Calculated properties

- interstitial oxygen near the interface of SiO$_{2}$ on Si$_{3}$N$_{4}$, distance to interface 1 = 2.9 Å, in a-Si$_{3}$N$_{4}$, CN(Si) = 2 at q = +1, CN(Si) = 2 at q = -2: r2SCAN meta-GGA (remark: one site in one model; one charge is only metastable; the glass itself may hold the carrier; includes a wider rearrangement of the stack; the same calculation in HSE06 missed its lab check) transition level above valence band of amorphous Si3N4 (+1/0) -0.07 eV
- a free-standing (011) film of 3 cation layers cut from polar orthorhombic (Pca21) Hf0.5Zr0.5O2, polar axis c, Hf and Zr in alternate planes, bare, faces named by its polarization as cut: r2SCAN+rVV10 (remark: not checked against measurements; the film left that phase as it relaxed, and what it became depends on the search) excess energy per surface area (mean of both faces, relative to the crystal) 1.734 J/m², energy relative to the bulk monoclinic (P21/c) phase 1390.8 meV per cation, vacuum level at the polarization's positive face minus that at its negative face -1.42 eV
- reaction [Hf(OH)$_{6}$]²⁻ + Cl⁻ + H⁺ ⇌ [HfCl(OH)$_{5}$]²⁻ + H$_{2}$O in aqueous solution: PBE0-D3(BJ)/SMD//B3LYP-D4 with 12 explicit outer waters (remark: not checked against measurements, and ωB97M-V/SMD's mean absolute error on binding constants is 1.8 log units; a structure keeps a stray imaginary mode) log10 of the equilibrium constant at 25 °C 5.0
- Al(CH$_{3}$)Cl$_{2}$ adsorbed on the Al-terminated Al$_{3}$Ti(110) surface: RPBE//rev-vdW-DF2 (remark: the same calculation in rev-vdW-DF2 missed its lab check on binding energies) harmonic free energy of adsorption at 10 Pa (200 °C) 0.36 eV, harmonic free energy of adsorption at 10 Pa (300 °C) 0.62 eV, harmonic free energy of adsorption at 10 Pa (400 °C) 0.87 eV
- amorphous oxide of In and Zn in the atomic ratio 1:2, Zn atom (bonded to 4 O; 2.52 Å from the defect) (the lower in coupling of 2 such) at interstitial H (charge -1; as a hydroxyl; nearest metals Zn at 2.5 Å, Zn at 2.5 Å, In at 2.5 Å, Zn at 2.6 Å and Zn at 2.8 Å): LAK on r2SCAN geometries (remark: such values missed their lab check; a learned potential made the glass; metals trap two of the electrons, and in HSE06 such forms are almost never as stable as charge +1) quadrupole coupling C_Q of ⁶⁷Zn -30.3 MHz
- clean Mo(110), C atom (in C6H18N3Ti; bonded to 3 H and N; C-N 1.44 Å) of the adsorbed product of the step Ti(NMe2)4 → Ti(NMe2)3* + NMe2*, surface coverage 0.89 nm⁻²: PBEsol ΔSCF on r2SCAN+rVV10 geometries (remark: not checked against measurements; the product may have lower forms; the hole is probably overscreened in this small cell) core-level C 1s binding-energy shift (relative to C bonded to 3 H and N in gaseous Ti(NMe2)4, after adding the adsorbate-free surface's work function) -0.53 eV
- amorphous InGaZnO4 of low density (4.75 g/cm³), Zn atom (bonded to 4 O at 1.92 to 2.05 Å), defect-free, quenched sample 6: r2SCAN meta-GGA (remark: such values missed their lab check; a learned potential made the glass) quadrupole coupling C_Q of ⁶⁷Zn 21.1 MHz, field-gradient asymmetry η 0.65
- chain-C6 adsorbed on Al/Ni-terminated NiAl(110), chain-C6: a chain of bare carbon atoms: optB88-vdW//rev-vdW-DF2 (remark: the same calculation in rev-vdW-DF2 missed its lab check) formation energy (against CH4(g) and H2(g)) 11.61 eV
- amorphous multicomponent oxide with In, Ga and Zn cations in a mole ratio of 10:1:1, O atom (bonded to 4 In; 3.27 Å from the defect) at an O vacancy (charge 0; the missing O was bonded to 4 In; nearest metals In at 1.9 Å, In at 2.1 Å, In at 2.3 Å, In at 2.3 Å and In at 3.4 Å): HSE06 on r2SCAN geometries (remark: such values missed their lab check; a learned potential made the glass) quadrupole coupling C_Q of ¹⁷O 1.87 MHz
- a 3-atom W cluster on monolayer 1T-PtSe2: r2SCAN+rVV10 (remark: this method missed its lab check; reactions weren't searched for, so a lower one may exist) energy of a form that breaks surface bonds, relative to the lowest intact form -7.50 eV
- amorphous In-Ga-Zn oxide (In:Ga:Zn = 2:1:1), Ga atom (bonded to 5 O; 3.69 Å from the defect) at an O vacancy (charge +2; the missing O was bonded to 1 In, 1 Ga and 2 Zn; nearest metals Zn at 1.9 Å, Ga at 2.0 Å, In at 2.0 Å, Zn at 2.7 Å and Zn at 3.7 Å): r2SCAN meta-GGA (remark: such values missed their lab check; a learned potential made the glass; includes a lasting rearrangement of the glass) quadrupole coupling C_Q of ⁷¹Ga -18.1 MHz, field-gradient asymmetry η 0.23
- the aqueous cleavage of the Si-O bond of Si(OH)3-OSi(OH)3 (a cluster model of SiO2) by HF with acetic acid, 3 further explicit waters, etchant at 1 mol/L, its parts already together, associative path: ωB97M-V/SMD//B3LYP-D4 (remark: this method missed its lab check) electronic energy of the reactant complex relative to the separated reactants -61.5 kJ/mol, electronic energy of the first transition state relative to the separated reactants (Si-F forms) -33.3 kJ/mol, electronic energy of the first intermediate relative to the separated reactants (adduct) -58.7 kJ/mol, electronic energy of the second transition state relative to the separated reactants (H transfer) -47.1 kJ/mol, electronic energy of the second intermediate relative to the separated reactants (adduct) -53.0 kJ/mol, electronic energy of the third transition state relative to the separated reactants (Si-O breaks) -47.8 kJ/mol
- cubic cuprous oxide (space group Pn$\bar{3}$m, No. 224), interstitial hydrogen atom adjacent to chlorine on the oxygen site (H$_{i}$–Cl$_{O}$), ground-state configuration in each charge state: HSE06 hybrid DFT (remark: not checked against measurements) change in formation energy at a hydrostatic volume change of -1.5% (charge 0) 109 meV, change in formation energy at a hydrostatic volume change of +1.5% (charge 0) -122 meV, change in formation energy at -2% biaxial strain in the (001) plane in the most favourable orientation (charge 0) 36 meV, change in formation energy at +2% biaxial strain in the (001) plane in the most favourable orientation (charge 0) -58 meV, change in formation energy at -1% strain under uniaxial stress along [110] in the most favourable orientation (charge 0) -32 meV, change in formation energy at +1% strain under uniaxial stress along [110] in the most favourable orientation (charge 0) -49 meV
- freestanding (100)-oriented HfO$_{2}$ thin film 6 cation layers thick, cut from the ferroelectric orthorhombic Pca2_1 phase, polar along c, peroxide formed by adding 1 O to each face of the 25 Å² cell: r2SCAN+rVV10 (remark: the same calculation in HSE06 missed its lab check; the k-mesh can miss a band edge) ionisation energy (from the bulk band edge, mean of both faces) 7.81 eV
- 180° domain wall on the (100) plane of Pca2_1 ZrO$_{2}$, with the tetragonal pattern kept and the polar layers in register: HSE06 on r2SCAN+rVV10 geometries (remark: not checked against measurements) calculated band gap (of a single domain, on the supercell's k-mesh) 5.5 eV, calculated band gap (with the walls, on the supercell's k-mesh) 5.5 eV, valence band edge relative to a single domain's 0.02 eV, conduction band edge relative to a single domain's -0.03 eV
- P21/c monoclinic phase of Hf$_{0.5}$Zr$_{0.5}$O$_{2}$ with Ce dopants occupying 12.5% of cation sites, epitaxial constraint: polar phase (111), biaxial strain +2%, orientation of lowest energy for this phase, 1 SQS, Hf$_{14}$Zr$_{14}$Ce$_{4}$O$_{64}$: r2SCAN+rVV10 (remark: not checked against measurements) calculated band gap (counting any defect levels) 2.5 eV
- calcium-doped HfO$_{2}$, antipolar orthorhombic phase (Pbca), 3.12% of cation sites doped, 1.56% of oxygen sites vacant as compensation, epitaxial constraint: polar phase (111), biaxial strain -1%, orientation of lowest energy for this phase, 1 SQS, Hf$_{31}$CaO$_{63}$: DFT (PBEsol) (remark: not checked against measurements) shortest edge of the pseudocubic cell 4.986 Å, middle edge of the pseudocubic cell 5.049 Å, longest edge of the pseudocubic cell 5.210 Å
- CoSi$_{2}$(111) (bare, Si-Co-Si termination), surface Si atom (bonded to 3 Co and 3 Si, and to O of the adsorbate; 0.1 Å below the adsorbate-free surface's top heavy atom) beside reacted HCOOH (split into OH (on Si) and CHO (on Co and Si)), surface coverage 0.91 nm⁻²: RPBE ΔSCF on r2SCAN+rVV10 geometries (remark: its lab check passed, but had no case like this; other products may be lower) core-level Si 2p3/2 binding energy (from the Fermi level, calibrated to one measured line) 99.78 eV, core-level Si 2p3/2 binding-energy shift (relative to the substrate's own line) 0.28 eV
- the gas-phase reaction MoH2Cp2 + SiCl(OSiH3)3 → MoH2CpCl + Si(OSiH3)3(cyclo[CHCHCHCHCH]), second reactant: a molecular model of a chloride; surface modeled: silica: transition-state theory with Eckart tunneling on r2SCAN-D4//ωB97X-D3(BJ) (remark: not checked against measurements) log10 of the rate constant in cm³ molecule⁻¹ s⁻¹ (100 °C, high-pressure limit) -43.7, log10 of the rate constant in cm³ molecule⁻¹ s⁻¹ (200 °C, high-pressure limit) -38.3, log10 of the rate constant in cm³ molecule⁻¹ s⁻¹ (300 °C, high-pressure limit) -34.6, log10 of the rate constant in cm³ molecule⁻¹ s⁻¹ (400 °C, high-pressure limit) -32.0
- orthorhombic La$_{3}$Sn$_{4}$ (space group Cmcm, No. 63), crystal structure from r²SCAN, cell edges a, b, c in order of increasing length: r2SCAN + Boltzmann transport with a constant mean free path (remark: not checked against measurements) transverse orbital magnetoresistance Δρ/ρ (averaged over three axes, with field times mean free path at 100 T nm) 2.1 %, transverse orbital magnetoresistance Δρ/ρ (averaged over three axes, with field times mean free path at 1000 T nm) 48 %, longitudinal orbital magnetoresistance Δρ/ρ (averaged over three axes, with field times mean free path at 100 T nm) 0.79 %, longitudinal orbital magnetoresistance Δρ/ρ (averaged over three axes, with field times mean free path at 1000 T nm) 9.4 %
- gas-phase reaction Ti(NHtBu)4 → Ti(NH2)(NHtBu)3 + Me2C=CH2: ωB97M-V//PBE0-D3(BJ) (remark: not checked against measurements) activation enthalpy at 298 K (one step) 273.5 kJ/mol, Gibbs energy of activation at 298 K and 1 bar (one step) 274 kJ/mol, Gibbs energy of activation at 500 K and 1 bar (one step) 275 kJ/mol, Gibbs energy of activation at 700 K and 1 bar (one step) 275 kJ/mol
- O interstitial in amorphous In-Ga-Zn-O (In:Ga:Zn = 2:1:3), at a site where it rests at charge 0 as a peroxide ion, with O bonded to Ga at 1.91 Å, In at 2.38 Å, and O bonded to Zn at 2.01 Å, Zn at 2.02 Å, Zn at 2.15 Å: HISS (remark: a learned potential made the glass; not checked against measurements, and a related check on crystals missed; a single hole may be bound too weakly; one site in one model; includes a lasting rearrangement of the glass) effective correlation energy U -1.76 eV
- chlorine loss from adsorbed SiClN(CH$_{3}$)$_{2}$ (SiClN(CH$_{3}$)$_{2}$* → SiN(CH$_{3}$)$_{2}$* + Cl*) on the Mo/Si-terminated (110) slab of tetragonal MoSi$_{2}$: RPBE//rev-vdW-DF2 activation barrier from the adsorbed reactant 0.31 eV
- cubic dysprosium oxide (space group Ia$\bar{3}$, No. 206), interstitial carbon atom (C$_{i}$): HSE06 hybrid DFT distance from the C atom to its nearest neighbour, O (charge +4) 1.28 Å, distance from the C atom to its nearest neighbour, O (charge +2) 1.31 Å, distance from the C atom to its nearest neighbour, O (charge +1) 1.41 Å, distance from the C atom to its nearest neighbour, O (charge -1) 1.38 Å, distance from the C atom to its nearest neighbour, O (charge -2) 1.51 Å